{"formula": "cubic Sc2O3", "sg": "Ia-3", "case": "N on O's site next to Zr on Sc's site, charge -2, C1 symmetry", "xc": "DFT (r2SCAN)", "average N–Sc bond length over 3 bonds to the defect N [Å]": 2.091, "total spin magnetic moment [μB]": 0}